When a Sc4PS4(110) slab (I4/m, tetragonal) (11.5 Å film) is calculated with PBEsol, the surface energy γ is 1.12 J m⁻².

When a MoAl(001) slab (Fd-3m, cubic) (9.3 Å film) is calculated with PET-MAD-S 1.6 (machine-learned potential), the surface energy γ is 2.49 J m⁻².

When a Cu substitutional on Ni (site 2 of 7) in PtNi7Ge5Si3 (Pm, monoclinic) (1 in 14) is calculated with PBEsol, the electronic DOS in a window of about ±0.4 eV centered on the Fermi energy is 0.313 states/eV per atom.

When the (10-10) surface of TaRu5 (P-62m) (16.4 Å film) is calculated with r2SCAN, the surface energy γ is 3.09 J m⁻².

We ran r2SCAN on a Ru substitutional on Ir in Ir2CoGa4 (R-3m, rhombohedral) (1 in 8) and found that its electronic DOS in a window of about ±0.4 eV centered on the Fermi energy is 0.542 states/eV per atom.

When an Al substitutional on Ga in CrPt6Ga (P4/mmm, tetragonal) (1 in 4) is calculated with PBEsol, the electronic DOS in a window of about ±0.4 eV centered on the Fermi energy is 0.914 states/eV per atom, the spin polarization P close to the Fermi level is 44.71 %, the net μ_spin per cell is 9.651 μ_B and the highest spin moment of any atom is 2.581 μ_B.

We ran r2SCAN on a Ga3NAsSb(010) slab (Imm2, orthorhombic) (7.8 Å film) and found that its ⟨dNN⟩ is 2.201 angstrom, its film thickness t from the outermost nuclear positions is 6.575 angstrom and its separation of the closest pair of atoms is 1.899 angstrom.

We ran PBEsol on CsPb2Cl5 (Immm, orthorhombic) and found that its computed minimum direct energy gap is 3.432 eV.

When Ta8W (I4/mmm) is calculated with optB88-vdW, the electronic DOS in a window of about ±0.4 eV centered on the Fermi energy is 1.218 states/eV per atom.

We ran PET-OMat-S (machine-learned potential) on the (010) surface of LaNi2Zn5 (Immm) (7.2 Å film) and found that its surface energy γ is 1.04 J m⁻².

We ran optB86b-vdW on a SnS(001) slab (P4/nmm, tetragonal) (17.2 Å film) and found that its E_vac − E_CBM is 3.62 eV. When SnS (Pnma) is measured, the electron affinity is 3.65 eV (single crystal, 300 K, XPS and IPES).

We ran BLYP on a neutral As interstitial in Hf4Sb2AsP (P-3m1) (32-atom cell) and found that its electronic DOS in a window of about ±0.4 eV centered on the Fermi energy is 0.353 states/eV per atom.

We ran r2SCAN on a LuPo(110) slab (Fm-3m, cubic) (13.0 Å film) and found that its electronic DOS in a window of about ±0.2 eV centered on the Fermi energy is 0.753 states/eV per atom.

When a neutral Si-on-Ir antisite in SrIr2Si2 (I4/mmm, tetragonal) (45-atom cell, from the pure elements) is calculated with PET-OMat-S (machine-learned potential), the defect formation energy is 2.34 eV.

When HfTiCrSi2 (Cmmm, orthorhombic) is calculated with LDA, the formation energy from the elements is -0.67 eV per atom.

We ran rev-vdW-DF2 on neutral interstitial Hf in Hf6Ir5Rh (P-1, triclinic) (24-atom cell) and found that its electronic DOS in a window of about ±0.4 eV centered on the Fermi energy is 0.519 states/eV per atom.

We ran HSE06 on Pt2Co3Ni2Al7 (P2/m, monoclinic) and found that its electronic DOS in a window of about ±0.4 eV centered on the Fermi energy is 0.178 states/eV per atom, its spin polarization P close to the Fermi level is 14.69 % and its highest spin moment of any atom is 1.477 μ_B.

We ran HSE06 on a (001) thin film of Ni3Bi2Te2 (about 12 Å thick (on the ordered crystal's own axes), with Sb for the outermost Bi) and found that its WF is 4.76 eV.

When a sheet of TiSn4S9Se (Cm) (1 layer) is calculated with r2SCAN+D3(BJ), the computed band gap is 0.61 eV.

We ran r2SCAN on CdSr3CaO5 (Cm, monoclinic) and found that its mass density is 5.232 g/cm3, its ⟨dNN⟩ is 2.441 angstrom, its a is 11.71 angstrom, its cell parameter along the b axis is 3.557 angstrom, its unit cell dimension c is 8.670 angstrom and its conventional unit-cell parameter β is 119.5 deg.

When a neutral O vacancy (site 1 of 4) in NaAuS2O8 (P21/c) (48-atom cell) is calculated with HSE06, the mean radial shift ⟨Δr⟩ of the defect's first neighbours (negative if inward) is -0.102 angstrom and the maximum change in position of a host atom is 0.351 angstrom.

When Mn2CoGe (F-43m, cubic) is calculated with PBEsol (remark: doubtful: a reported test of magnetic order or of stability may not show what is said of it), the highest spin moment of any atom is 2.650 μ_B.

We ran HISS on the (010) surface of AgCuGeSe3 (Cc) (12.1 Å film) and found that its computed minimum direct energy gap is 1.249 eV.

We ran HSE06 on a neutral vacant Zr site (site 2 of 2) in ZrMoN2 (R-3, rhombohedral) (48-atom cell) and found that its electronic DOS in a window of about ±0.4 eV centered on the Fermi energy is 0.267 states/eV per atom.

We ran vdW-DF3-opt2 on HfCuSn (P4/nmm, tetragonal) and found that its electronic DOS in a window of about ±0.4 eV centered on the Fermi energy is 0.418 states/eV per atom.

When Al2O3 (P6_3/mmc, hexagonal) is calculated with r2SCAN, the formation energy from the elements is -3.21 eV per atom. In experiments on Al2O3 (phase not stated), the formation enthalpy is -400 kcal/mol (thermodynamic measurements).

We ran rev-vdW-DF2 on a sheet of Zr3TiSe8 (R-3m) (1 layer) and found that its ionization potential (IP) is 5.63 eV.

When a (11-20) thin film of CsPtF6 (about 8 Å thick (on the ordered crystal's own axes)) is calculated with LDA, the electronic DOS in a window of about ±0.2 eV centered on the Fermi energy is 1.795 states/eV per atom.

When ordered Ba0.5Sr0.5NiZnGe2 (C222, orthorhombic) is calculated with HSE06, the formation energy from the elements is -0.39 eV per atom.

We ran PBEsol on a neutral vacant Ag site in CsRbAgSb (P2_1/m, monoclinic) (32-atom cell, from the pure elements) and found that its defect formation energy is 0.98 eV.

When LiFeAs2O7 (C2, monoclinic) is calculated with DD-r2SCANH, the computed largest eigenvalue gap in the neighborhood of the Fermi level is 4.599 eV, the computed electronic gap between occupied and empty levels is 4.599 eV and the highest spin moment of any atom is 4.311 μ_B. Experiment gives it an ordered moment of 4.28 μB (for Fe, incommensurate spiral structure, neutron powder diffraction).

When half-Heusler TiIrAs is calculated with DSH, the computed band gap is 1.29 eV.